At the LDA level, a sheet of BiTaSe4 shows a unit cell dimension a of 3.697 angstrom, a unit cell dimension b of 6.864 angstrom, a mean distance to the closest neighbouring atom of 2.602 angstrom, a thickness excluding van der Waals radii of 3.171 angstrom and an average distance from Ta to its 6 nearest neighbors of 2.569 angstrom.